Computed values

rev-vdW-DF2 on r²SCAN+rVV10 geometries run on InGaZnO4 with an amorphous structure, reaction In-O + NH3 → In-NH2 + H-O of one molecule with one In-O bond, typical In–O bond of 2.13 Å, with 5 O around the attacked In and 1 Ga, 2 Zn and 1 In on the leaving O, at angles of 110°, 114° and 116° to the bond (remark: barely checked against measurements; a learned potential made the glass; other bonds change too; probably about 0.2 eV too low, to judge by coupled cluster on molecules; the search is unsure in glasses with a metal; includes the molecule's move from another atom, where it may react more easily) finished: activation barrier (from the molecule's lowest state beside the bond) = 2.12 eV
HSE06 ΔSCF on r²SCAN+rVV10 geometries run on clean AlN(10-10), surface Al atom (bonded to H and 3 N; 0.1 Å below the adsorbate-free surface's top heavy atom) beside intact adsorbed SiH3(NMe2), surface concentration Γ = 1.08 nm⁻² (remark: its lab check passed, but had no case like this; its calibration, in a metal, may not carry over; at best metastable, as a reacted form is lower) finished: core-level Al 2p3/2 binding energy (from the vacuum level of the adsorbate-free surface, calibrated to one measured line) = 77.29 eV
rev-vdW-DF2 run on Q³ α-cristobalite SiO2(101) surface (4.9 SiOH nm⁻²), band of the antisymmetric C-H stretch of CH3 bonded to Si (6 modes per cell) at the reacting site before the step O-SiMe3* + ZrCl4 → O-ZrCl3* + SiMe3Cl (earlier: SiMe3(NMe2) binds at O-H and loses NMe2 as HNMe2), 1.6 nm² surface cell (remark: not checked against measurements) finished: infrared intensity (per cell, field normal to the surface) = 14 km/mol
r²SCAN+rVV10 run on initially pristine α-Al2O3(1-102) with HBr adsorbed at 1.6 nm⁻², 1.22 nm² supercell finished: number of broken back bonds in the cell = 0
LDA on r²SCAN+rVV10 geometries run on tetragonal (P4mm) BaTiO3(001) sandwiched between short-circuited V(001) electrodes, 17 cation planes thick, ending in BaO, bcc V strained to fit the film, started as one domain, polarity named as it started (remark: not checked against measurements; the electrode is strained by up to 5.9%; the film split into two opposed domains, so its polarization and field are only means; carriers spilled into the film in r2SCAN+rVV10, so barriers and fields reflect a pinned band edge, not the interface; rough, as the potential in the film isn't linear) finished: out-of-plane electric field in the film (negative if it opposes the polarization) = -0.1 MV/cm
HSE06 ΔSCF run on (100)-oriented orthorhombic Hf0.5Zr0.5O2 on amorphous SiO2, Zr atom (bonded to 7 O at 1.99 to 2.70 Å; 6.2 Å from the defect's centre; 1.3 Å into the orthorhombic Hf0.5Zr0.5O2 from the interface) at interstitial H (charge +1; 2.1 Å into the amorphous SiO2 from the interface) in a stack (remark: atoms' shifts narrowly missed their lab check; one small model of the interface; the alloy is an ordered stand-in) finished: core-level Zr 3d binding-energy shift (relative to the mean line inside the orthorhombic Hf0.5Zr0.5O2 without the defect) = 0.45 eV
HISS run on interstitial H in amorphous In-Ga oxide (In:Ga = 2:1), 180-atom sample no. 3, Fermi level at the conduction band minimum, against ½H2 (remark: a learned potential made the glass; not checked against measurements; includes a lasting rearrangement of the glass) finished: formation energy at the most stable site (charge -1, as a hydroxyl beside two trapped electrons) = -0.22 eV
HSE06 on r²SCAN+rVV10 geometries run on AlN (wurtzite, overall cation-site occupancy: Mg 25%, Zr 25%, dopants only in every other basal plane), zero stress, Al24Mg12Zr12N48 supercell, lowest-energy unconstrained polarization switching path found for 48 formula units (remark: not checked against measurements) finished: switching barrier = 37.9 meV per formula unit
r²SCAN on r²SCAN+rVV10 geometries run on hydroxylated m-ZrO2(-111) at a bridging OH coverage of 4.5 nm⁻², intact adsorbed SiH2(NEt2)2, surface concentration Γ = 0.75 nm⁻² (remark: a bond of the surface opens) finished: shift of the vacuum level by the adsorbate (relative to the adsorbate-free surface) = -0.26 eV
G0W0@ωB97X-D3(BJ)//ωB97X-D3(BJ) run on gaseous SiBr2I, name: dibromoiodosilyl radical (remark: not checked against measurements) finished: binding energy of occupied level 13 (counted from the highest, with levels of like energy grouped) = 21.8 eV, binding energy of occupied level 14 (counted from the highest, with levels of like energy grouped) = 24.5 eV, binding energy of occupied level 15 (counted from the highest, with levels of like energy grouped) = 25.0 eV
HSE06 on r²SCAN geometries run on non-crystalline In-Ga oxide of metal composition In:Ga = 1:2, In atom (with a share of the trapped electrons; neighbours O at 2.15, 2.21, 2.26, 2.41 and 2.58 Å; nearest metal Ga at 2.79 Å; 1.75 Å from the defect) at an O vacancy (charge 0; the missing O was bonded to 2 In and 1 Ga; nearest metals Ga at 1.5 Å, In at 1.8 Å, In at 2.3 Å, Ga at 3.4 Å and Ga at 3.4 Å) (remark: such values missed their lab check, which had only other elements; a learned potential made the glass) finished: quadrupole coupling C_Q of ¹¹⁵In = -322 MHz, field-gradient asymmetry η = 0.81
DFT-r2SCAN run on orthorhombic NiSi in Pnma, Si-site As (As_Si), MnP-type structure, 96-site supercell (remark: so small an offset may be numerical) finished: displacement of As off the lattice site = 0.02 Å
DFT-r2SCAN run on monoclinic HfO2 in P21/c, F on O's site next to Lu on Hf's site, charge 0, on the O site with 3 Hf at 2.04 to 2.14 Å, atom: F with 2 Hf at 2.11 to 2.25 Å, 1 Lu at 2.22 Å and 3 O at 2.50 to 2.74 Å, part of the defect finished: Bader charge of F (ground state) = -0.80 e
DD-r²SCAN run on quartz-type GeO2, Ge-site Mg (Mg_Ge), charge-state-specific ground-state geometry (remark: a doubtful state; not checked against measurements) finished: lowest principal value of the elastic dipole (positive if it expands the crystal) (charge 0) = -11.2 eV, middle principal value of the elastic dipole (positive if it expands the crystal) (charge 0) = -3.0 eV, highest principal value of the elastic dipole (positive if it expands the crystal) (charge 0) = 12.0 eV
HSE06 on r²SCAN geometries run on Si (Fd-3m) with Mn on 1.56% of the Si sites (7.7×10²⁰ cm⁻³), periodic array of neutral dopants, at the undoped r2SCAN lattice, site symmetry -43m, no spin-orbit coupling (remark: not checked against measurements; the valence band edge is ill-defined) finished: mean energy of the lowest minority-spin Mn d level in the conduction band (above the valence band edge) = 1.90 eV, bottom of the lowest minority-spin Mn d level in the conduction band (above the valence band edge) = 1.90 eV, top of the lowest minority-spin Mn d level in the conduction band (above the valence band edge) = 1.90 eV, filling of the lowest minority-spin Mn d level in the conduction band = 0.0 %, share on Mn of the lowest minority-spin Mn d level in the conduction band = 29 %
r²SCAN+rVV10 run on a rearranged form of hydroxylated hexagonal La2O3(0001), with OH, after adsorbing 5.0 HCl per nm², 1.20 nm² cell (remark: a rebuilt layer, which a real surface needn't reach) finished: mean Bader charge before the modification (surface La bonded to 1 Cl of the added atoms) = 2.11 e, mean Bader charge after the modification (surface La bonded to 1 Cl of the added atoms) = 2.13 e, mean length of the intact back bonds to O before the modification (surface La bonded to 1 Cl of the added atoms) = 2.508 Å, mean length of the intact back bonds to O after the modification (surface La bonded to 1 Cl of the added atoms) = 2.439 Å
HSE06 on r²SCAN+rVV10 geometries run on P42/nmc HfO2 with 12.5% of the cations replaced by Y, compensating V_O on 3.12% of O sites, and a clustered arrangement of the dopants on neighbouring sites, σ = 0, Hf28Y4O62 supercell (remark: not checked against measurements) finished: calculated band gap (counting any defect levels) = 6.0 eV
HISS run on Si_C near the interface of 4H-SiC(11-20) capped with nitrided SiO2, 5.3 Å into the 4H-SiC from interface 2, at a site bonded to 4 Si, Fermi level at the VBM of 4H-SiC, against Si and graphite (remark: one site in one model; not checked against measurements) finished: formation energy (charge +2) = 4.00 eV, formation energy (charge +1) = 3.91 eV, formation energy (charge 0) = 4.31 eV
r²SCAN on HSE06 geometries run on GaN, Mn-vacancy pair (Mn_Ga–V_N), charge +3, spin 2, about Cs symmetry, nucleus: Ga with 4 N at 1.92 to 1.95 Å, 3.26 Å from the atom with the most spin, mean of 2 alike finished: quadrupole coupling eQVzz/h of ⁶⁹Ga = -9.31 MHz, net spin on the atom (in its Voronoi cell) = 0.015 electrons
harmonic transition-state theory on r²SCAN+rVV10//rev-vdW-DF2 run on the reaction SiHCl3* → SiCl3* + H* on Si-terminated NiSi2(111) precovered with 5.2 CH2CHCH2 per nm², 1.15 nm² cell (remark: the same calculation in rev-vdW-DF2 missed its lab check on clean surfaces' barriers; the layer has a lower arrangement that the search missed; the surface itself rearranges; the search may have missed a lower arrangement of the layer; no saddle was found on the path; may be too fast, as any rise to the separated fragments isn't counted) finished: log10 of the reaction probability per collision from the gas (300 °C, if the layer doesn't block it) = -7.3
RPBE//rev-vdW-DF2 run on Si2H6 on the Co/Si-terminated (100) surface of CoSi at an initial PF3 coverage of 4.3 nm⁻², supercell area of 1.17 nm² (remark: the same calculation in rev-vdW-DF2 missed its lab check on clean surfaces) finished: adsorption energy (negative if bound) = 0.03 eV
DFT-HSE06 run on zircon-type ZrSiO4, Zr-site Pb (Pb_Zr) finished: distance from the Pb atom to its nearest neighbour, O (charge 0) = 2.16 Å, displacement of the Pb atom from the lattice site (charge 0) = 0.00 Å, distance from the Pb atom to its nearest neighbour, O (charge -1) = 2.25 Å, displacement of the Pb atom from the lattice site (charge -1) = 0.00 Å, distance from the Pb atom to its nearest neighbour, O (charge -2) = 2.34 Å, displacement of the Pb atom from the lattice site (charge -2) = 0.00 Å
r²SCAN on r²SCAN+rVV10 geometries run on fluorinated ZnO(10-10) (wurtzite) with F at 11.9 per nm², surface Zn atom (bonded to 2 O and 3 F; 2.5 Å below the adsorbate-free surface's top heavy atom) beside reacted InMe3 (split into C2H6In (on F and O) and CH3 (on Zn)), surface concentration Γ = 0.75 nm⁻² (remark: the surface is metastable, as it has a lower form; other products may be lower) finished: Bader charge of Zn (ground state) = 1.40 e, Bader charge of Zn (with the core hole, counting its charge) = 1.99 e
PBE0-D3(BJ)/SMD//B3LYP-D4 run on reaction of H3O⁺(aq) with the SiO2 model cluster SiF3-OSiH3 that hydrolyzes the Si–O bond, explicit solvation by 2 further H2O, 1 mol dm⁻³ etchant, by an associative mechanism (remark: this method missed its lab check; the vibrations don't confirm a saddle; probably too high, as the hydronium must stay beside the bond) finished: Gibbs energy of the first transition state relative to the separated reactants (Si-O forms, 25 °C) = 65.0 kJ/mol
DFT-HSE06 run on W substituting for Hf near the a-HfO2/a-SiO2 interface, within a-HfO2, 0.3 Å beyond interface 2, first shell of 7 O (remark: one site in one model; shallow levels aren't counted; includes a wider rearrangement of the stack) finished: stable charge with the Fermi level at the VBM of amorphous HfO2 = 2 e, stable charge with the Fermi level at the CBM of amorphous HfO2 = -4 e
LAK on r²SCAN geometries run on cubic In2O3 (space group Ia-3) in which Mo replaces 3.12% of the In atoms (9.5×10²⁰ cm⁻³), periodically repeated neutral dopants, site with 6 O neighbors and point symmetry -3, r2SCAN lattice constants of the pristine host, no SOC (remark: not checked against measurements; another form is close in energy, and other methods may prefer it; dopant states pin the Fermi level, so the carrier count is an estimate) finished: shift of the valence band edge on doping (aligned at the host's cores) = -0.024 eV, spectral weight kept by the valence band edge = 92 %, share of the valence band edge on Mo = 0.2 %, spin splitting of the valence band edge (minority minus majority) = 0.013 eV, shift of the conduction band edge on doping (aligned at the host's cores) = 0.058 eV, spectral weight kept by the conduction band edge = 81 %
r²SCAN on HSE06 geometries run on Si, In-Pt pair (In_Si–Pt_Si), charge 0, spin 1/2, about Cs symmetry, nucleus: Si with 1 Pt at 2.32 Å and 3 Si at 2.34 to 2.39 Å, 4.02 Å from the atom with the most spin, mean of 2 alike finished: net spin on the atom (in its Voronoi cell) = 0.064 electrons
DFT-r2SCAN run on Si replacing W at the (211) twin in C11b-structured WSi2, interface area per antisite atom A = 0.85 nm² (remark: not checked against measurements) finished: segregation energy from a substitutional site in bulk WSi2 (negative if bound) (most stable site) = -2.37 eV
DFT-r2SCAN run on non-crystalline In-Zn oxide of metal composition In:Zn = 2:1, O atom (bonded to 2 In and 1 Zn; 3.41 Å from the defect) at an O vacancy with one H 2.7 Å away (charge -1; as H on metal; the missing O was bonded to 3 In and 1 Zn; the metals nearest to the vacant site are In at 1.5 Å, In at 2.1 Å, Zn at 2.2 Å, In at 2.4 Å and In at 3.7 Å) (remark: such values missed their lab check; a learned potential made the glass; it may ionize in a larger cell; metals trap two of the electrons, and in HSE06 such forms are almost never as stable as charge +1) finished: quadrupole coupling C_Q of ¹⁷O = 4.63 MHz, field-gradient asymmetry η = 0.12
LAK on r²SCAN geometries run on a-InGaZnO (In:Ga:Zn = 4:1:1), O atom (bonded to 2 In and 1 Ga at 1.80 to 2.31 Å), quenched sample no. 6, free of defects (remark: such values missed their lab check; a learned potential made the glass) finished: quadrupole coupling C_Q of ¹⁷O = 1.93 MHz
DD-r²SCAN run on zinc-blende ZnSe in F-43m, vacancy of Se, net spin 1 μB at charge +1 and 0 μB at charge 0 (remark: one charge is never the lowest (negative U)) finished: transition level above valence band (+1/0) = 1.20 eV, transition level below conduction band (+1/0) = 1.61 eV
r²SCAN with semicore states run on amorphous In-Ga oxide (In:Ga = 3:1), O atom (bonded to 1 In and 2 Ga at 1.82 to 2.14 Å), defect-free, quenched sample 7 (remark: such values missed their lab check; a learned potential made the glass) finished: quadrupole coupling C_Q of ¹⁷O = 4.79 MHz